At the r²SCAN+rVV10 level, the etch step (*O)SiF3 + PF5(g) → *OPF4 + SiF4(g) (PF5 breaking the last Si-O back bond; once the site has reacted with 2 HF) on α-cristobalite SiO2(101) at a single-silanol coverage of 4.9 groups/nm² (cell area 1.63 nm²) (remark: this method missed its lab check on barriers) shows an activation barrier (from the adsorbed state) of 1.61 eV, a transition-state energy (relative to the separated reactants) of 1.23 eV, a reverse barrier (from the adsorbed products) of 1.69 eV and an overall barrier (largest rise from any state to a later one, desorption included) of 1.61 eV.

According to ωB97M-V//r²SCAN+rVV10 with a CCSD(T) cluster correction, the reaction GeH4(g) + Cl* → H* + GeH3Cl(g) (exchange with a surface group; the two bonds swap partners) at a surface Si atom that is rebonded to a step on Cl-terminated Si(001)-(2×1) with rebonded SB steps (4.73 nm² supercell) (remark: not checked against measurements) has an activation barrier (from the adsorbed state) of 1.84 eV, a transition-state energy (relative to the separated reactants) of 1.51 eV, a reverse barrier (from the adsorbed products) of 1.56 eV and an overall barrier (largest rise from any state to a later one, desorption included) of 1.84 eV.